Calculations on KMo$_3$Te$_3$ (space group P6$_3$/m, no. 176) with PET-OMat-S (machine-learned potential) yield a C$_{44}$ of 12.73 GPa, a Poisson's ratio from the Hill-averaged bulk and shear moduli of 0.236, an aggregate compressional wave velocity V$_P$ of 2.790 km/s, an aggregate shear-wave velocity V$_S$ of 1.639 km/s and a Debye temperature (elastic) of 178.2 K.

With SevenNet-0 (machine-learned potential), we obtain for Zr$_3$In$_2$Al (space group P4/mmm, no. 123) a C$_{44}$ of 39.54 GPa, a Poisson's ratio from the Hill-averaged bulk and shear moduli of 0.404, an aggregate compressional wave velocity V$_P$ of 4.230 km/s, an aggregate shear-wave velocity V$_S$ of 1.699 km/s and a Debye temperature (elastic) of 206.4 K.

Calculations on Ta$_4$FeCo (space group I422, no. 97) with SevenNet-0 (machine-learned potential) yield a C$_{44}$ of 44.77 GPa, a Poisson's ratio from the Hill-averaged bulk and shear moduli of 0.408, an aggregate compressional wave velocity V$_P$ of 4.395 km/s, an aggregate shear-wave velocity V$_S$ of 1.729 km/s and a Debye temperature (elastic) of 233.6 K.

With SevenNet-l3i5 (machine-learned potential), we obtain for AgCu (space group P4/mmm) a C$_{44}$ of 43.27 GPa, a Poisson's ratio from the Hill-averaged bulk and shear moduli of 0.385, an aggregate compressional wave velocity V$_P$ of 3.861 km/s, an aggregate shear-wave velocity V$_S$ of 1.668 km/s and a Debye temperature (elastic) of 227.8 K.

Calculations on VPt$_7$ (space group I4/mmm, no. 139) with PET-OMat-S (machine-learned potential) yield a C$_{44}$ of 93.69 GPa, a Poisson's ratio from the Hill-averaged bulk and shear moduli of 0.364, an aggregate compressional wave velocity V$_P$ of 4.159 km/s, an aggregate shear-wave velocity V$_S$ of 1.921 km/s and a Debye temperature (elastic) of 259.6 K.

With PET-OMat-S (machine-learned potential), we obtain for Fe$_8$Ni (space group I4/mmm, no. 139) a C$_{44}$ of 99.31 GPa, a Poisson's ratio from the Hill-averaged bulk and shear moduli of 0.282, an aggregate compressional wave velocity V$_P$ of 5.379 km/s, an aggregate shear-wave velocity V$_S$ of 2.965 km/s and a Debye temperature (elastic) of 435.2 K.

Calculations on Nb$_2$CuZn$_3$ (space group P6$_3$/mmc, no. 194) with MACE-MPA-0 (machine-learned potential) yield a C$_{44}$ of 70.71 GPa, a Poisson's ratio from the Hill-averaged bulk and shear moduli of 0.308, an aggregate compressional wave velocity V$_P$ of 5.213 km/s, an aggregate shear-wave velocity V$_S$ of 2.747 km/s and a Debye temperature (elastic) of 371.6 K.

Calculations on Co5Pt2Ni (space group R3m) with PET-OMat-S (machine-learned potential) yield a C$_{44}$ of 60.79 GPa and a Poisson's ratio from the Hill-averaged bulk and shear moduli of 0.317.